1. Ga4InN3PSb in Cm: DFT-HSE06 computed band gap Eg 0.00 eV
2. I2Mg2Se in R-3m, two-dimensional crystal, 1 layer thick: HSE06+D3 computed band gap Eg 3.52 eV
3. InHBr in C2/m, (110) surface, 12.7 Å film: sX-LDA (remark: doubtful: the cells may differ in a second way, such as a distortion that only some of them made, so their differences needn't come from the stated change) computed band gap Eg 2.60 eV
4. YNi4As2 in P42/mnm: PBEsol+DMFT computed band gap Eg 0.00 eV
5. hafnium monosulfide (HfS) in I41md, (100) facet, film thickness 11.8 Å: r²SCAN+SOC (remark: doubtful: the gap is so narrow that the bands may be crossed or inverted) computed band gap Eg 0.07 eV
6. Al2Cs2O7Sb2 in P-3m1: BLYP computed band gap Eg 3.77 eV
7. Al2Ga2STe5 in P1: DFT-r2SCAN computed band gap Eg 0.45 eV
8. Ir3Mg2Zn6, (100) surface slab, film thickness ~9 Å, plane indexed on the ordered lattice: DFT (LDA) computed band gap Eg 0.00 eV